Simulation summary

Q: What does HSE06 hybrid DFT give for Mn5FeGeGa [Amm2]?
A: The mean density of states in a window of roughly ±0.4 eV centred on E_F is 0.360 states/eV per atom, the spin polarization near E_F is -33.45 % and the largest single-site spin moment (m_max) is 4.245 Bohr magnetons.

Task: estimate the r2SCAN meta-GGA result for a neutral Pt-on-Ge antisite (7-fold site) in Y2PtAl6Ge4 [R-3m] (52-atom cell).
Answer: mean density of states in a window of roughly ±0.4 eV centred on E_F 0.232 states/eV per atom

Q: What does r²SCAN+D3(BJ) give for a neutral interstitial Li atom (Li_i) in ZrW2MoS8 [Cm, no. 8] (cell size N_atoms = 24) (remark: doubtful: the cells may differ in a second way, such as a distortion that only some of them made, so their differences needn't come from the stated change)?
A: The mean density of states in a window of roughly ±0.4 eV centred on E_F is 0.206 states/eV per atom.

Task: estimate the r2SCAN meta-GGA result for a neutral In antisite on the Nb site (In_Nb) in In2TaNbN4 [P-6m2, no. 187] (cell size N_atoms = 32).
Answer: mean density of states in a window of roughly ±0.4 eV centred on E_F 0.197 states/eV per atom

Q: What does r²SCAN+SOC give for a Sn-on-Ti substitution (Sn_Ti) in Hf5TiN6 [P-6m2, no. 187] (1 of 4 replaced)?
A: The mean density of states in a window of roughly ±0.4 eV centred on E_F is 0.263 states/eV per atom.

Q: What does BEEF-vdW give for a neutral vacant Ni site (Va_Ni) in Ca3Ni4Sn4 [I-43m, no. 217] (cell size N_atoms = 33)?
A: The mean density of states in a window of roughly ±0.4 eV centred on E_F is 0.633 states/eV per atom.

Q: What does HSE06 hybrid DFT give for an Au-on-Cu substitution (Au_Cu) in YCu2Zn3 [P6/mmm, no. 191] (1 of 12 replaced)?
A: The mean density of states in a window of roughly ±0.4 eV centred on E_F is 0.390 states/eV per atom.

Q: What does PBEsol+D3 give for Te3As4 [C2/m, no. 12]?
A: The mean density of states in a window of roughly ±0.4 eV centred on E_F is 0.199 states/eV per atom.